Q: What does PBEsol give for the (100) surface plane of orthorhombic Ga2RuCa (space group Pnma) (3.7 Å film)?
A: The calculated band-gap energy is 0.00 eV.